## AuNiTe (P4/nmm, no. 129)
MACE-MPA-0 (machine-learned potential) results
bulk elastic modulus: 73 GPa

## LaRuCoAs2 (I-4m2)
HSE results
bulk elastic modulus: 120 GPa

## ordered Mg<sub>0.5</sub>Zn<sub>0.5</sub>RhGa (P-3m1, no. 164)
HSE results
bulk elastic modulus: 130 GPa

## CaRaSe<sub>2</sub> (R-3m, no. 166)
GGA-PBEsol results
bulk elastic modulus: 43 GPa

## CuPd<sub>2</sub>Zr (I4/mmm, no. 139)
GGA-PBEsol results
bulk elastic modulus: 180 GPa

## Zn<sub>2</sub>PdCa<sub>2</sub> (Immm, no. 71)
HSE results
bulk elastic modulus: 46 GPa

## SnGaSb (P-3m1, no. 164)
SevenNet-l3i5 (machine-learned potential) results
bulk elastic modulus: 30 GPa

## SnAg<sub>2</sub>MgS<sub>4</sub> (I-4, no. 82)
GGA-PBEsol results
bulk elastic modulus: 61 GPa